First-principles data

Task: estimate the HSE06@PBE result for auric oxide (space group Fdd2).
Answer: calculated band-gap energy 2.4 eV

Q: What does HSE06 give for InGaAlP$_{3}$ (space group P3m1)?
A: The calculated direct band gap is 1.644 eV.